First-principles data

When C9H9BN6O3 (P63/m) is calculated with r2SCAN+rVV10, the E_form is -0.35 eV atom⁻¹.
We ran r2SCAN on SrRhSn3 (No. 107) and found that its strontium 4d density of states at the Fermi energy per eV per strontium atom is 0.24, its rhodium 4d density of states at the Fermi energy per eV per rhodium atom is 0.38, its tin 5s density of states at the Fermi energy per eV per tin atom is 0.057 and its tin 5p density of states at the Fermi energy per eV per tin atom is 0.29.
When YAgAu2 (No. 225) is calculated with r2SCAN, the absorptive part of the interband relative permittivity at 3 eV is 3.6 and the absorptive part of the interband relative permittivity at 5 eV is 6.8.
When theta-TaN is calculated with r2SCAN, the modulus of the nitrogen nuclear quadrupole coupling e²Qq/h is 0.050 MHz and the highest NQR transition frequency for N is 0.038 MHz.
When Na2CoU2(C2O4)6·4H2O (No. 2) is calculated with r2SCAN+U shifted to the HSE06 gap, the principal refractive index at 589 nm (29° from b) is 1.66, the refractive index for 589 nm light polarised at an angle of 47° to the a-axis is 1.69 and the index of refraction at 589 nm for light polarized 28° from the c-axis is 1.75.
When V11Co (Immm) is calculated with r2SCAN, the elastic shear modulus is 46.3 GPa, the modulus of elasticity in tension is 128 GPa, the Poisson's ratio ν is 0.39, the D_calc is 6.64 g/cm3, the bulk modulus (K) is 188 GPa and the AU is 1.3.
When Zn3In2O6 (R3m) is calculated with r2SCAN, the in-plane (ab) electron effective mass is 0.21 m_e and the effective mass of electrons along the crystallographic c axis is 0.20 m_e.
We ran r2SCAN on La6WO12 (No. 148) and found that its in-plane (ab) electron effective mass is 12 m_e and its effective mass of electrons along the crystallographic c axis is 11 m_e.